formula, functional, work of separation [J/m²], shortest distance across [Å], interface dipole [eV]
"KF(100) (Fm-3m) with a CaF2(110) (Fm-3m) overlayer, lattice match 2", r2SCAN+rVV10, 0.431, 2.28, 0.477
SrY2O4(001) (Pnma) with a SrCl2(110) (Fm-3m) overlayer, r2SCAN+rVV10, 0.880, 2.49, 0.0817
P-3m1 MgBr2(0001) on Pnma Cd2GeAs4(100), r2SCAN+rVV10, 0.225, 3.55, -0.287
BaO2(001) (I4/mmm) with a KF(100) (Fm-3m) overlayer, r2SCAN+rVV10, 0.681, 2.44, -1.33